Simulation summary

Task: estimate the r2SCAN with HSE06 band edges result for a vacant magnesium site in Mg$_3$Nb$_2$O$_8$ (space group Cmce) (Wyckoff 8e, fractional coordinates (0.25, 0.13, 0.25), defect formation energy minimized over allowed chemical potentials).
Answer: midgap formation energy 1.70 eV

Task: estimate the r2SCAN+rVV10 with HSE06 band edges result for a fluorine interstitial in VOF$_3$ (space group P2$_1$/c) (atomic chemical potentials pinned by the products of host decomposition).
Answer: midgap formation energy 2.97 eV

Q: What does r2SCAN with HSE06 band edges give for sulfur on the arsenic site in TaRuAs (space group F$\bar{4}$3m) (growth conditions most conducive to defect formation)?
A: The midgap formation energy is 1.73 eV.

Task: estimate the r2SCAN with HSE06 band edges result for arsenic on the selenium site in BiRhSe (space group P2$_1$3) (growth conditions most conducive to defect formation).
Answer: midgap formation energy 0.55 eV